{"formula": "cubic ScTi3N4", "sg": "Pm-3m", "xc": "r2SCAN", "density [g/cm³]": 5.13, "energy above competing phases [meV/atom]": 34, "cohesive energy [eV/atom]": 6.62, "states at Fermi level [per eV per atom]": 0.39}
{"formula": "orthorhombic TaNbO5", "sg": "Pnma", "xc": "r2SCAN", "density [g/cm³]": 4.70, "energy above competing phases [meV/atom]": 89, "cohesive energy [eV/atom]": 6.99}
{"formula": "orthorhombic TeO2", "sg": "P212121", "xc": "rev-vdW-DF2", "density [g/cm³]": 5.83, "energy above competing phases [meV/atom]": 10, "lab value": "TeO2 (tetragonal, P41212): density 6.018 g/cm³ (298 K, X-ray density)"}
{"formula": "orthorhombic Ba3CaSi2", "sg": "Ibam", "xc": "optB86b-vdW", "density [g/cm³]": 3.96, "energy above competing phases [meV/atom]": 49, "states at Fermi level [per eV per atom]": 0.03}